{"formula": "Ni2SiO4", "sg": "Fd-3m", "case": "Cr substituting for Si, 1 in 4", "xc": "r2SCAN meta-GGA", "net spin magnetisation per cell [μB]": 18}
{"formula": "alpha-molybdenum diboride", "case": "Cr_Mo defect, 1 in every 8 substituted", "xc": "rMS-RPBEl", "remark": "doubtful", "net spin magnetisation per cell [μB]": 2.492}
{"formula": "Ba₃InSe₄Cl", "sg": "I4/mcm, #140", "case": "V_In⁰ defect, simulation box of 36 atoms", "xc": "r2SCAN meta-GGA", "net spin magnetisation per cell [μB]": 1, "maximum spin magnetic moment on a single atom [μB]": 0.393}
{"formula": "wolframite indium niobate", "case": "Se_In defect, 1 in every 4 substituted", "xc": "r2SCAN meta-GGA", "net spin magnetisation per cell [μB]": 1}
{"formula": "RhPdNiAl", "sg": "F-43m", "case": "neutral Pd-on-Al antisite, 32-atom cell", "xc": "r2SCAN meta-GGA", "remark": "doubtful", "net spin magnetisation per cell [μB]": 10.51}
{"formula": "Mg2Cd4HgSe7", "sg": "R3m", "case": "As substituting for Se (site 3 of 7), 1 in 28", "xc": "DFT (PBEsol)", "remark": "doubtful: the moment doesn't fit the electron count, so bands are partly filled on this k-mesh", "net spin magnetisation per cell [μB]": 0.556, "maximum spin magnetic moment on a single atom [μB]": 0.113}
{"formula": "mercuric oxide", "sg": "P3₂21, #154", "case": "Ni_Hg defect, 1 in every 12 substituted", "xc": "r²SCAN+rVV10", "net spin magnetisation per cell [μB]": 2, "maximum spin magnetic moment on a single atom [μB]": 1.615}
{"formula": "CsFeI4", "sg": "P21/c", "case": "Te substituting for I (site 4 of 4), 1 in 16", "xc": "DFT (PBEsol)", "remark": "not the ground state", "net spin magnetisation per cell [μB]": 19, "maximum spin magnetic moment on a single atom [μB]": 3.547}
{"formula": "Mg₂PN₃", "sg": "Cmc2₁, #36", "case": "Sb_Mg defect, dopant: Sb, 6.25%", "xc": "WC", "net spin magnetisation per cell [μB]": 1, "maximum spin magnetic moment on a single atom [μB]": 0.436}
{"formula": "Hf₂SnGeO₈", "sg": "C2/m, #12", "case": "V_Hf⁰ defect, simulation box of 36 atoms", "xc": "r2SCAN meta-GGA", "net spin magnetisation per cell [μB]": 4, "maximum spin magnetic moment on a single atom [μB]": 0.706}
{"formula": "AuCuSeS₃", "sg": "P2₁/m, #11", "case": "Ga_Se defect, dopant: Ga, 12.5%", "xc": "HISS", "remark": "doubtful", "net spin magnetisation per cell [μB]": 1}
{"formula": "triclinic copper tungstate", "case": "Sc_W defect, 1 in every 4 substituted", "xc": "HSE06 hybrid DFT", "remark": "not the ground state; doubtful: two programs disagree under PBEsol", "net spin magnetisation per cell [μB]": 3}
{"formula": "SrIn₂N₂", "sg": "P6₃/mmc, #194", "case": "V_Sr⁰ defect, simulation box of 40 atoms", "xc": "r2SCAN meta-GGA", "remark": "doubtful: the moment doesn't fit the electron count, so bands are partly filled on this k-mesh", "net spin magnetisation per cell [μB]": 1.125, "maximum spin magnetic moment on a single atom [μB]": 0.089}
{"formula": "rhombohedral barium titanate", "case": "Na_Ti defect, 1 in every 7 substituted", "xc": "WC", "net spin magnetisation per cell [μB]": 2.979, "maximum spin magnetic moment on a single atom [μB]": 0.206}
{"formula": "silver dichromate", "sg": "P-1, #2", "case": "Mg_Ag defect (5-fold site), 1 in every 8 substituted", "xc": "SOGGA11", "net spin magnetisation per cell [μB]": 1, "maximum spin magnetic moment on a single atom [μB]": 0.545}
{"formula": "VCoGe", "sg": "F-43m, #216", "case": "Ge_V⁰ defect, simulation box of 24 atoms", "xc": "r²SCAN+rVV10", "net spin magnetisation per cell [μB]": 1, "maximum spin magnetic moment on a single atom [μB]": 0.140}